Simulation summary

With MS2, we obtain for LaPdGe2Si (I4mm, #107) (remark: doubtful: it includes the strain energy of another functional's geometry) an E_f of -0.71 eV/atom.

With DFT-LDA, we obtain for Si2Ge3C (Imm2, #44) (+2.25% shear deformation between [010] and [100]) a D(E) averaged from about 0.2 eV below to about 0.2 eV above E_F of 0.032 states/eV per atom, an energy relative to the unstrained structure of 1.533 meV per atom and a shearing stress (τ) of 1.271 GPa.